DFT-PBEsol gives MgSnHfO4 in Imma a volume of 13.8 Å³/atom. PET-OMAD-S (machine-learned potential) predicts that CoNiV2Sb4 in P-3m1 (biaxial ε_∥ = +0.75%, (0001) plane) has a volume of 17.8 Å³/atom.